Calculated properties

Fe6InGe in P4/mmm by MACE-MPA-0 (machine-learned potential) -> lowest optical-branch frequency at the BZ center (negative for an imaginary mode) 110.8 cm^-1
C6H16ClN in No. 159, P = 2 GPa by CHGNet 0.3.0+D3(BJ) (machine-learned potential) -> lowest optical-branch frequency at the BZ center (negative for an imaginary mode) 43.75 cm^-1
Ga6P2AsSb3 in P3m1 by PET-MAD-S 1.6 (machine-learned potential) -> lowest optical-branch frequency at the BZ center (negative for an imaginary mode) 34.42 cm^-1
TiZnCu in P6/mmm by PET-OMAD-S (machine-learned potential) -> lowest optical-branch frequency at the BZ center (negative for an imaginary mode) 74.55 cm^-1
Fe2Ni4SeS3 in Cm by PET-OMat-S (machine-learned potential) -> lowest optical-branch frequency at the BZ center (negative for an imaginary mode) -35.17 cm^-1
Ti4MgSiC2 in P-6m2 by PET-OMAD-S (machine-learned potential) -> lowest optical-branch frequency at the BZ center (negative for an imaginary mode) 88.74 cm^-1
Al5TaW2 in No. 123 by GGA-PBEsol -> lowest optical-branch frequency at the BZ center (negative for an imaginary mode) 82.68 cm^-1, spectral reflectance at 589 nm 56.24 %, n at 589 nm 4.025, imaginary part of the refractive index at 589 nm 3.397, n at 193 nm 2.063, imaginary part of the refractive index at 193 nm 2.813
Rh5Ni in P4/mmm by PET-OMat-S (machine-learned potential) -> lowest optical-branch frequency at the BZ center (negative for an imaginary mode) 94.40 cm^-1